Simulation summary

elementary step CH2CHC(O)CHC* + O* → CHCHC(O)CHC* + OH* on Ru(0001) / optB88-vdW//rev-vdW-DF2 (remark: not checked against measurements) / ΔE of reaction with adsorbates at infinite separation 0.60 eV
amorphous SiO2 surface with an OH density of 4.1 nm⁻², reaction [C4H12NSi]* + Ru(chd)(CO)3 → [C4H12NSi]Ru(chd)(CO)2* + CO (Ru(chd)(CO)3 = tricarbonyl(1,3-cyclohexadiene)ruthenium) at a full inhibitor layer of bis(dimethylamino)dimethylsilane (bound by SiMe2(NMe2)2 + H* → SiC4H12N* + C2H7N; 2.1 per nm²), less one molecule per cell,, lateral cell area: 1.45 nm² / optB88-vdW//r2SCAN+rVV10 (remark: not checked against measurements; one patch of a glass that a learned potential made; the reference layer relaxed to a lower form; the slab has a lower form) / reaction energy from the separated reactants to the adsorbed products 0.36 eV / energy of the separated products relative to the separated reactants 0.55 eV